## clean W(110) single-crystal surface, ordered monolayer of the amine C6H7N (R-NH2 → RNH2*, R = phenyl), 4.04 molecules per square nanometre, with 2 in the computational cell
r2SCAN+rVV10 on rev-vdW-DF2 geometries results
remark: not checked against measurements
reaction energy per molecule (from the uncoated surface and the gas, negative if favourable): -1.54 eV
work function of the uncoated surface: 5.02 eV

## bare Mo(110), ordered monolayer of the amine C10H6F17N (R-NH2 → RNH2*, R = 1H,1H,2H,2H-perfluorodecyl), 2.86 molecules per nm², 1 per cell
rev-vdW-DF2 results
remark: not checked against measurements
reaction energy per molecule (from the uncoated surface and the gas, negative if favourable): -1.86 eV
reaction energy per area (from the uncoated surface and the gas, negative if favourable): -5.3 eV/nm²
work function of the uncoated surface: 4.85 eV

## clean Cu(111) single-crystal surface, ordered monolayer of the phosphonic acid C6H7O3P (R-PO(OH)2 → RPO3* + H2, R = phenyl), 5.21 molecules per square nanometre, with 2 in the computational cell
rev-vdW-DF2 results
remark: not checked against measurements; includes a rearrangement of the surface; without spin, though the layer may be magnetic
reaction energy per molecule (from the uncoated surface and the gas, negative if favourable): -0.17 eV
reaction energy per area (from the uncoated surface and the gas, negative if favourable): -0.9 eV/nm²

## bare m-WO$_{3}$(001) surface, ordered monolayer of the amine C10H6F17N (R-NH2 → RNH2*, R = 1H,1H,2H,2H-perfluorodecyl), 3.69 molecules per square nanometre, with 2 in the computational cell
r2SCAN+rVV10 on rev-vdW-DF2 geometries results
remark: not checked against measurements
reaction energy per molecule (from the uncoated surface and the gas, negative if favourable): -2.43 eV

## bare m-HfO$_{2}$(001) surface, ordered monolayer of the carboxylic acid C19H38O2 (R-COOH → RCOO* + H*, R = octadecyl, H* on a surface anion), 3.79 molecules per square nanometre, with 1 in the computational cell
rev-vdW-DF2 results
remark: not checked against measurements; includes a rearrangement of the surface
reaction energy per molecule (from the uncoated surface and the gas, negative if favourable): -3.83 eV
reaction energy per area (from the uncoated surface and the gas, negative if favourable): -14.5 eV/nm²

## clean Pt(111) single-crystal surface, ordered monolayer of the thiol C12H26S (R-SH → RS* + ½ H2, R = dodecyl), 3.75 molecules per square nanometre, with 1 in the computational cell
rev-vdW-DF2 results
remark: not checked against measurements
reaction energy per molecule (from the uncoated surface and the gas, negative if favourable): -2.57 eV
reaction energy per area (from the uncoated surface and the gas, negative if favourable): -9.6 eV/nm²
work function of the uncoated surface: 5.97 eV

## bare Ta(110), ordered monolayer of the carboxylic acid C5H10O2 (R-COOH → RCOO* + ½ H2, R = butyl), 3.72 molecules per nm², 2 per cell
r2SCAN+rVV10 on rev-vdW-DF2 geometries results
remark: not checked against measurements; a carboxylate has bent over, and binds through its carbon too
reaction energy per molecule (from the uncoated surface and the gas, negative if favourable): -3.41 eV

## clean Co(0001) single-crystal surface, ordered monolayer of the alcohol C8H18O (R-OH → RO* + ½ H2, R = octyl), 5.44 molecules per square nanometre, with 2 in the computational cell
r2SCAN+rVV10 on rev-vdW-DF2 geometries results
remark: not checked against measurements
reaction energy per molecule (from the uncoated surface and the gas, negative if favourable): -1.31 eV
work function of the uncoated surface: 5.13 eV

## bare Ag(111), ordered monolayer of the thiol C12H26S (R-SH → RS* + ½ H2, R = dodecyl), 4.63 molecules per nm², 1 per cell
r2SCAN+rVV10 on rev-vdW-DF2 geometries results
remark: not checked against measurements; without the metal adatoms that real thiolates bind
reaction energy per molecule (from the uncoated surface and the gas, negative if favourable): -1.80 eV

## bare TiN(100), ordered monolayer of the phosphonic acid C4H11O3P (R-PO(OH)2 → RPO3* + H2, R = butyl), 4.48 molecules per nm², 2 per cell
r2SCAN+rVV10 on rev-vdW-DF2 geometries results
remark: not checked against measurements
reaction energy per molecule (from the uncoated surface and the gas, negative if favourable): -3.21 eV
work function of the uncoated surface: 2.79 eV

## pristine anatase TiO$_{2}$(101), ordered monolayer of the sulfonic acid C6H6O3S (R-SO3H → RSO3* + H*, R = phenyl, H* on a surface anion), 3.45 molecules per square nanometre, with 2 in the computational cell
rev-vdW-DF2 results
remark: not checked against measurements
reaction energy per molecule (from the uncoated surface and the gas, negative if favourable): -1.92 eV
reaction energy per area (from the uncoated surface and the gas, negative if favourable): -6.6 eV/nm²

## clean Ru(0001) single-crystal surface, ordered monolayer of the carboxylic acid C12H24O3 (R-COOH → RCOO* + ½ H2, R = 11-hydroxyundecyl), 3.97 molecules per square nanometre, with 1 in the computational cell
r2SCAN+rVV10 on rev-vdW-DF2 geometries results
remark: not checked against measurements
reaction energy per molecule (from the uncoated surface and the gas, negative if favourable): -2.38 eV
work function of the uncoated surface: 5.17 eV

## pristine (111) face of Cu$_{2}$O, ordered monolayer of the carboxylic acid C12H22O2 (R-COOH → RCOO* + H*, R = undec-10-enyl, H* on a surface anion), 3.23 molecules per square nanometre, with 1 in the computational cell
BEEF-vdW on rev-vdW-DF2 geometries results
remark: not checked against measurements; a non-stoichiometric surface may be more stable; protons moved, so the layer isn't quite the equation's product; includes a rearrangement of the surface
reaction energy per molecule (from the uncoated surface and the gas, negative if favourable): -1.98 eV

## hydroxylated α-Al2O3(0001), with 15.3 bridging OH per nm², ordered monolayer of the silanetriol C12H12O3Si (O-H* + R-Si(OH)3 → O-Si(OH)2R* + H2O, R = biphenyl-4-yl), 5.11 molecules per nm², 2 per cell
BEEF-vdW on rev-vdW-DF2 geometries results
remark: not checked against measurements; the silanes aren't cross-linked
reaction energy per molecule (from the uncoated surface and the gas, negative if favourable): 1.23 eV

## (101) surface of α-cristobalite SiO$_{2}$ with a single-silanol density of 4.9 nm⁻², ordered monolayer of the silanetriol C11H26O3Si (O-H* + R-Si(OH)3 → O-Si(OH)2R* + H2O, R = undecyl), 4.9 molecules per square nanometre, with 2 in the computational cell
r2SCAN+rVV10 on rev-vdW-DF2 geometries results
remark: not checked against measurements; the silanes aren't cross-linked
reaction energy per molecule (from the uncoated surface and the gas, negative if favourable): -1.52 eV

## clean Au(111) single-crystal surface, ordered monolayer of the thiol C12H10S (R-SH → RS* + ½ H2, R = biphenyl-4-yl), 3.43 molecules per square nanometre, with 1 in the computational cell
rev-vdW-DF2 results
remark: not checked against measurements; without the metal adatoms that real thiolates bind; without the herringbone reconstruction
reaction energy per molecule (from the uncoated surface and the gas, negative if favourable): -1.29 eV
reaction energy per area (from the uncoated surface and the gas, negative if favourable): -4.4 eV/nm²

## pristine (10$\bar{1}$0) face of GaN, ordered monolayer of the thiol C8H18S (R-SH → RS* + H*, R = octyl, H* on a surface anion), 2.43 molecules per square nanometre, with 2 in the computational cell
optB88-vdW on rev-vdW-DF2 geometries results
remark: not checked against measurements
reaction energy per molecule (from the uncoated surface and the gas, negative if favourable): -3.55 eV